First-principles data

| Crystal | Symmetry | Theory | V/N [Å³/atom] |
|---|---|---|---|
| tetragonal WCu4Se5 | P-421m, tetragonal | r2SCAN+rVV10 | 20.9 |